When FeRu2RhAl5 (Cmcm, no. 63) is calculated with r2SCAN meta-GGA, the ΔH_f is -0.72 eV/atom.
We ran r2SCAN+rVV10 on C3Sb4 (P321) and found that its ρ_calc is 5.42 g/cc, its formation energy with respect to competing phases is 30 meV/atom, its E_coh is 4.87 eV/atom and its DOS at the Fermi level is 0.07 per eV per atom.
When Ti6Mn23 (Fm-3m, no. 225) is calculated with r2SCAN meta-GGA, the G-modulus is 70 GPa and the modulus of elasticity in tension is 161 GPa.
We ran r2SCAN meta-GGA on Pt3Hg2Se2 (I213) and found that its ΔH_f is -0.14 eV/atom.
When rock salt scandium(III) nitride (Fm-3m, no. 225) is calculated with the RPA on formation and cohesion (on r2SCAN's orbitals), the RPA formation energy is -2.10 eV/atom and the E_coh (RPA) is 6.45 eV/atom. Measurements on it find a formation enthalpy of -75 kcal/mol (298 K) and a cohesive energy of 6.7 eV per atom (rock-salt).
We ran r2SCAN+rVV10 on a BaSe2S(010) slab (Cmm2, no. 35) and found that its surface energy γ is 0.61 J m⁻².
We ran r2SCAN meta-GGA on a Zr2Nb2C3(201) slab (C2/m, no. 12) and found that its WF is 3.48 eV.
When Co3Ir2O7 (Pmn21) is calculated with r2SCAN+U, the volume per atom is 10.2 Å^3/atom.
We ran r2SCAN+rVV10 on TlBiTe2 (thallium bismuth ditelluride) (R-3m, no. 166) and found that its net spin moment is 0.00 μB/atom.
When Li6Ni2CuN3 (R-3, no. 148) is calculated with r2SCAN+DMFT at 600 K with a fixed double counting, the smaller of the magnetic-ion shares of the valence and conduction band edge states in DMFT, taken as 0 when no gap exists or a wide band sets it is 0.00 %.
We ran r2SCAN+DMFT at 600 K with a fixed double counting, paramagnetic on Y2MnNiSi2 (P21/m, no. 11) (double counting: fixed, kelvin: 600) and found that its E_g (DMFT, paramagnetic) is 0.0 eV, its largest long-lived local moment along one axis in paramagnetic DMFT is 2.83 Bohr magnetons and its maximum DMFT instantaneous local moment √⟨m_z²⟩ is 3.18 Bohr magnetons.
When InNbWN4 (P3m1, no. 156) is calculated with r2SCAN meta-GGA, the volume per atom is 12.4 Å^3/atom.
We ran r2SCAN+rVV10 on Cu2CoSe3 (Cm, no. 8) and found that its ρ_calc is 6.12 g/cc, its formation energy with respect to competing phases is 160 meV/atom, its E_coh is 3.69 eV/atom and its DOS at the Fermi level is 0.25 per eV per atom.
When K3TiMn2P3S (Cm, no. 8) is calculated with HSE06 hybrid DFT, the HSE06-calculated average altermagnetic (AM) splitting of opposite-spin bands is 0.340 eV.
We ran r2SCAN+rVV10 on Y2Cu2MgS5 (C2/m, no. 12) and found that its ρ_calc is 4.44 g/cc, its formation energy with respect to competing phases is 42 meV/atom and its E_coh is 5.01 eV/atom.
When a KV3Te3(010) slab (P-1, no. 2) is calculated with r2SCAN+rVV10, the surface energy γ is 0.27 J m⁻².